DFT results

Crystal & Space group & Case & Functional & Result \\
\hline
YAg2Ga2 & I4/mmm, no. 139 & - & r2SCAN meta-GGA & frequency of the lowest Γ-point optical mode (negative values denote imaginary frequencies) 71.06 cm-1 \\
Hf2SnSiO8 & Cmm2, no. 35 & - & MACE-MPA-0 (machine-learned potential) & V/N 11.4 Å³ per atom \\
K6O2Te & P-31m, no. 162 & - & DFT-LDA & V/N 31.5 Å³ per atom \\
Sc2AlN3 & I4/mmm, no. 139 & uniaxially strained by +2.25% along [001] & PBE0-1/3 & computed minimum vertical band gap 2.892 eV \\
Ba2Cu3AgO4 & C2/m, no. 12 & under uniaxial strain of +2% in the [010] direction, other dimensions fixed & r2SCAN meta-GGA & strain energy 2.182 meV atom⁻¹; tension-positive uniaxial stress 1.996 GPa \\
Ca2Ag2Al & Immm & - & DFT (PBEsol) & formation energy from the elements -0.34 eV per atom \\
Cd2HgS2Te & P3m1 & - & Stillinger-Weber (force field) & V/N 27.6 Å³ per atom \\
V6PtGa & Pm-3, no. 200 & - & r2SCAN meta-GGA & theoretical density 8.736 g/cm^3; average nearest-neighbour interatomic distance 2.440 Å; unit-cell parameter a 4.769 Å; average of the 14 shortest interatomic distances from the V site 2.771 Å \\